First-principles data

crystal, case, theory, remark, result
hydroxylated α-cristobalite SiO2(101) with 4.9 single silanols per nm², "reaction O-WCl3(OH)* + H2O → O-WCl2(OH)2* + HCl (co-reactant's ligand exchange; following O-H* + WCl5 → O-WCl4* + HCl and then O-WCl4* + H2O → O-WCl3(OH)* + HCl; the grafted W is bonded to one O and one OH of the surface), slab model with a 1.63 nm² lateral cell", RPBE//r2SCAN+rVV10, not checked against measurements, "adsorption energy of the reactant before it reacts (negative values mean binding) -0.81 eV; ΔE_rxn from the separated reactants to the separated products -0.15 eV; reaction energy for the lowest-energy site found, between separated reactants and separated products 0.08 eV; reaction energy ΔE, separated reactants → adsorbed products (before desorption) -0.13 eV; desorption energy of the gaseous product -0.02 eV"
HfF4(100), "ligand transfer F* + HCOOH → HCOO* + HF, which hands HCOO to a top Hf atom (originally bonded to 6 F), periodic surface cell, 1.52 nm² in area", ωB97M-V//r2SCAN+rVV10, not checked against measurements, "ΔE_ads before reaction (negative if bound) -1.73 eV; reaction energy before product desorption, relative to the separated reactants -1.15 eV; energy of reaction from isolated reactants to desorbed products, with the surface in its most stable structure found -0.56 eV"